Crystal & System & Functional & Remark & Result \\
\hline
180° DW on (010) in o-Hf0.5Zr0.5O2 (Pca21) & with the tetragonal pattern kept and the polar layers shifted by half a cell, cations ordered in planes that alternate along c, at +2% biaxial strain across the polar axis & r²SCAN+rVV10 & not checked against measurements & domain-wall energy 267.9 mJ/m²; domain-wall migration barrier for a one-step shift of the whole wall, with O staying in its cation tetrahedron 16.4 mJ/m²; lattice depinning field of a rigid domain wall at 0 K for the path keeping oxygen in its cation tetrahedron 1.5 MV/cm; difference in polarization between the two sides of the wall, O staying in its cation tetrahedron 92.3 μC cm⁻²; excess thickness due to the domain wall 9 pm \\
the 180° domain wall on (010) in polar orthorhombic (Pca21) HfO2 & with the tetragonal pattern reversed and the polar layers in register, which is locally Pbca, strained across the polar axis by 0% along a and +1.5% along b & DFT-PBEsol & not checked against measurements & domain-wall energy -17.4 mJ/m²; DW motion barrier, whole wall one step, O crossing the cation plane 245.1 mJ/m²; change in polarization across the wall, with oxygen crossing the cation plane 136.3 μC cm⁻² \\
180° wall between polar domains on the (10-10) plane of wurtzite Al0.704Sc0.296N & IDB* (zigzag) domain wall, one random supercell of 216 sites, no configurational averaging & PBEsol on r²SCAN+rVV10 geometries & not checked against measurements & domain-wall energy 156 mJ/m²; mean barrier for uniform one-step translation of the domain wall without kinks or nuclei 335 mJ/m² \\
the 180° domain wall on (110) in tetragonal KNbO3 & at -2% biaxial strain across the polar axis & r²SCAN+rVV10 & not checked against measurements & domain-wall energy 30.3 mJ/m²; polarization change from one side of the DW to the other 105.1 μC cm⁻²; excess thickness due to the domain wall 1 pm; largest Bloch-like polar displacement in the wall 0.000 Å \\
180° wall between polar domains on the (10-10) plane of wurtzite InN & IDB* model of the zigzag inversion domain boundary, ε11 = ε22 = -4% (3 = polar axis) & r²SCAN+rVV10 & not checked against measurements; one structure has almost no gap & domain-wall energy 279.5 mJ/m²; domain-wall motion barrier per unit wall area 577.9 mJ/m² \\
180° DW on (010) in o-ZrO2 (Pca21) & with the tetragonal pattern reversed and the polar layers in register, which is locally Pbca, strained across the polar axis by -1.5% along a and 0% along b & r²SCAN+rVV10 & not checked against measurements & domain-wall energy -33.7 mJ/m²; domain-wall migration barrier for a one-step shift of the whole wall, with O staying in its cation tetrahedron 422.5 mJ/m²; lattice depinning field of a rigid domain wall at 0 K for the path keeping oxygen in its cation tetrahedron 27 MV/cm; difference in polarization between the two sides of the wall, O staying in its cation tetrahedron 112.0 μC cm⁻²; excess thickness due to the domain wall -3 pm \\
180° wall between polar domains on the (21-30) plane of wurtzite BN & IDB*, kink density 1 per 2.5 cells, wall displacement via kink migration, εxx = εyy = -4% with z along the polar axis & DFT-PBEsol & not checked against measurements & domain-wall energy 1107.8 mJ/m²; domain-wall motion barrier per unit wall area 696.5 mJ/m²; polarization change from one side of the DW to the other 458.7 μC cm⁻² \\
180° wall between polar domains on the (11-20) plane of wurtzite Al0.500Sc0.250Ga0.250N & armchair inversion domain boundary, single random configuration of 240 sites & r²SCAN on r²SCAN+rVV10 geometries & not checked against measurements & domain-wall energy 223 mJ/m²; mean barrier for uniform one-step translation of the domain wall without kinks or nuclei 213 mJ/m² \\
180° wall between polar domains on the (11-20) plane of wurtzite Al0.083Ga0.917N & armchair inversion domain boundary, single random configuration of 240 sites & r²SCAN+rVV10 & not checked against measurements & domain-wall energy 390 mJ/m²; mean barrier for uniform one-step translation of the domain wall without kinks or nuclei 325 mJ/m² \\
180° wall between polar domains on the (10-10) plane of wurtzite AgI & IDB* model of the zigzag inversion domain boundary, ε11 = ε22 = +3% (3 = polar axis) & LDA on r²SCAN+rVV10 geometries & not checked against measurements & domain-wall energy 18.1 mJ/m²; domain-wall motion barrier per unit wall area 86.1 mJ/m² \\
the 180° domain wall on (11-20) in wurtzite Al0.750Gd0.250N & the armchair inversion boundary, one random arrangement of 240 sites & PBEsol on r²SCAN+rVV10 geometries & not checked against measurements & domain-wall energy 223 mJ/m²; mean barrier for uniform one-step translation of the domain wall without kinks or nuclei 167 mJ/m² \\
the 180° domain wall on (10-10) in wurtzite ZnO & the zigzag inversion boundary IDB*, at +4% biaxial strain across the polar axis & DFT (r2SCAN) & not checked against measurements & domain-wall energy 121.8 mJ/m²; domain-wall motion barrier per unit wall area 118.8 mJ/m²; polarization change from one side of the DW to the other 135.1 μC cm⁻² \\
the 180° domain wall on (11-20) in wurtzite Al0.667Y0.333N & the armchair inversion boundary, one random arrangement of 240 sites & r²SCAN+rVV10 & not checked against measurements & domain-wall energy 210 mJ/m²; mean barrier for uniform one-step translation of the domain wall without kinks or nuclei 171 mJ/m² \\
180° wall between polar domains on the (10-10) plane of wurtzite Al0.917Sc0.083N & IDB* (zigzag) domain wall, one random supercell of 216 sites, no configurational averaging & LDA on r²SCAN+rVV10 geometries & not checked against measurements & domain-wall energy 219 mJ/m²; mean barrier for uniform one-step translation of the domain wall without kinks or nuclei 489 mJ/m² \\
the 180° domain wall on (010) in polar orthorhombic (Pca21) Hf0.750Ti0.250O2 & with the tetragonal pattern reversed and the polar layers in register, which is locally Pbca, one random arrangement of 168 sites & r²SCAN+rVV10 & not checked against measurements & domain-wall energy -6 mJ/m²; mean barrier for the wall to move one step, held flat (with oxygen crossing the cation plane) 217 mJ/m² \\
180° wall between polar domains on the (10-10) plane of wurtzite Zn0.750Ca0.250O & IDB* (zigzag) domain wall, one random supercell of 216 sites, no configurational averaging & LDA on r²SCAN+rVV10 geometries & not checked against measurements & domain-wall energy 108 mJ/m²; mean barrier for uniform one-step translation of the domain wall without kinks or nuclei 178 mJ/m² \\